DFT results

Formula & Symmetry & System & Functional & Remark & Result \\
\hline
tetragonal AgIn$_2$PSe$_2$ & I$\bar{4}$m2, tetragonal & $\mathrm{Ag_{In}}$ defect, at the chemical potential limit most favorable to the defect & r²SCAN+rVV10 with HSE06 band edges & further charges may be stable & formation energy at the VBM for charge state 0 2.05 eV; formation energy at the VBM for charge state -1 2.06 eV; formation energy at the VBM for charge state -2 2.91 eV \\
bixbyite lutetia & - & $\mathrm{Cl_{O}}$ defect, at the chemical potential limit most favorable to the defect & r²SCAN with HSE06 band edges & - & defect formation energy at mid-gap 0.31 eV \\
tetragonal ordered Sr$_{0.5}$Ca$_{0.5}$O & I4$_1$/amd, tetragonal & $\mathrm{Cl_{O}}$ defect & r²SCAN with HSE06 band edges & further charges may be stable & trap level E$_t$ − E$_v$ (0/+1) 5.00 eV; trap depth E$_c$ − E$_t$ (0/+1) 0.02 eV \\
tetragonal Zr$_2$Cu & I4/mmm, tetragonal & (101) facet, outermost layer Zr, subsurface Zr & r2SCAN & - & WF 3.54 eV \\
orthorhombic Ta$_2$NbO$_7$F & Cmmm, orthorhombic & (110) facet, outermost layer half a plane of F, subsurface O & r2SCAN & - & direction-averaged surface stress (tensile positive) 1.2 N/m \\
GdFeO3-type SRO & - & dilute limit of Hf doping & r2SCAN & it replaces Ru & dissolution enthalpy under solute-saturated conditions 0.02 eV; volume change 7.3 Å³ per solute atom \\
orthorhombic Ca$_3$MgO$_4$ & Cmmm, orthorhombic & self-trapped hole (STH) & r2SCAN & - & polaron self-trapping energy 0.32 eV; trap level above the valence band edge 1.28 eV; strain energy of the distorted lattice 0.96 eV \\
monoclinic Ba$_5$SnTe$_6$ & C2/m, monoclinic & $\mathrm{N_{Te}}$ defect, most favourable growth environment for this defect, position 4i, (x, y, z) = (0.26, 0, 0.74) & r²SCAN+rVV10 with HSE06 band edges & further charges may be stable & formation energy at the VBM for charge state +3 3.17 eV; formation energy at the VBM for charge state +2 3.61 eV; formation energy at the VBM for charge state +1 4.16 eV; formation energy at the VBM for charge state 0 4.48 eV; formation energy at the VBM for charge state -1 5.22 eV \\
cubic Zr$_3$V$_3$C & Fd$\bar{3}$m, cubic & dilute limit of Hf doping & r2SCAN & it replaces Zr; with a chemical potential of 0.0 eV for the replaced atom & solution energy referenced to the solute's elemental chemical potential -0.07 eV \\
orthorhombic BaGaF$_5$ & P2$_1$2$_1$2$_1$, orthorhombic & $\mathrm{S_{F}}$ defect, Wyckoff position 4a (0.02, 0.86, 0.0) & r²SCAN with HSE06 band edges & further charges may be stable & trap level E$_t$ − E$_v$ (+1/+3) 2.65 eV; trap depth E$_c$ − E$_t$ (+1/+3) 5.89 eV; trap level E$_t$ − E$_v$ (0/+1) 3.47 eV; trap depth E$_c$ − E$_t$ (0/+1) 5.07 eV; trap level E$_t$ − E$_v$ (-1/0) 4.29 eV; trap depth E$_c$ − E$_t$ (-1/0) 4.25 eV \\
CdZn3Se4 & P-4m2 & Se on Zn's site, site 1d at 0 0 0.5 & r²SCAN+rVV10 with HSE06 band edges & - & no. of unpaired electrons for defect charge +2 0.00; no. of unpaired electrons for defect charge +1 1; no. of unpaired electrons for defect charge 0 0.00; no. of unpaired electrons for defect charge -1 1; no. of unpaired electrons for defect charge -2 0.00 \\
monoclinic Zn$_2$Sn$_2$Sb$_3$P & C2, monoclinic & (100) facet, outermost layer half a plane of Sb, subsurface ZnSn & r²SCAN+rVV10 & - & outward shift δz of outer Sb atoms with respect to mid-slab 0.11 angstrom \\